Crystal; System; Theory; Remark; net growth per cycle (GPC) of Rh at 200 °C [atoms/nm²]; net growth per cycle (GPC) of Rh at 300 °C [atoms/nm²]; net growth per cycle (GPC) of Rh at 400 °C [atoms/nm²]
thermal atomic layer deposition of rhodium on Rh(100) from alternating pulses of Rh(hfac)(CO)2 and B2H6; doses: 10 Pa for 2 s then 100 Pa for 10 s, with 5 s purges, hfac: hexafluoroacetylacetonate; a mean-field microkinetic model on rev-vdW-DF2 (worse than guessing on published processes); "this model missed its lab check; the model has no sink for the precursor's carbon, so any that stays limits growth; saturation is unsure, as dense layers rebuild the surface; no growth of Rh, with solid B favoured; that may be false, as this functional puts deposition too far uphill"; 0.00; 0.00; 0.00